Simulation summary

Within HSE06, a complex of the H interstitial and Zn replacing Sn in rutile tin dioxide (P4_2/mnm) (charge 0, spin 1/2, about C1 symmetry, nucleus: Sn with 6 O at 2.01 to 2.15 Å, 2.15 Å from the atom with the most spin) (remark: the isotropic part lacks core polarization) is found to have a smallest-magnitude principal value of the ¹¹⁹Sn hyperfine tensor of 135 MHz, a ¹¹⁹Sn hyperfine A-tensor eigenvalue with the second-largest absolute value of 138 MHz and a largest-magnitude ¹¹⁹Sn A-tensor principal component of 153 MHz.